Calculated properties

H at an interstitial site near the interface between (001)-oriented silicon and its SiO2 overlayer in model 2, 5.3 Å from interface 1 in a-SiO2, bonded to 1 O for q = +1 and to 1 Si for q = -1
functional: TASK
remark: one site in one model; a metastable level in HSE06; its depth differs with its charge; the same calculation in HSE06 missed its lab check
transition level above valence band of Si (0/-1): 0.23 eV

a Si dangling bond (backed by two Si and one O) near the interface of Al-doped HfO2/SiO2 on Si(001), 0.6 Å into the Si from interface 1, the upper (001) face of Si against SiO2
functional: HISS
remark: one site in one model; one charge is only metastable; the same calculation in HSE06 failed its lab check
transition level above valence band of Si (0/-1): 1.56 eV